GGA-PBEsol gives Pb2SbTaO6 (Amm2) a calculated band gap of 0.51 eV.
HSE06@PBE gives HfSnC2 (Cm) a calculated band gap of 2.63 eV.
HSE predicts that a two-dimensional (2D) nanosheet of CaCl4Mg has a calculated band gap of 7.22 eV.
GW (G0W0 from PBE) predicts that cubic CdS (No. 216) has a calculated band gap of 1.98 eV. When CdS (F-43m) is measured, the band gap is 2.4 eV (zincblende, 300 K, direct).
GLLB-SC predicts that rocksalt HK has a calculated band gap of 7.73 eV.
GGA-PBE predicts that AlLaO6SnTi (No. 216) (-3.6% uniaxial strain along [001], other dimensions held) has a calculated band gap of 1.67 eV.
GGA-PBE predicts that C15 Au2Na (on the lattice of Au2Pb) has a calculated band gap of 0.00 eV.
SCAN predicts that ordered HgS0.4Se0.4Te0.2 (No. 119) has a calculated band gap of 0.00 eV.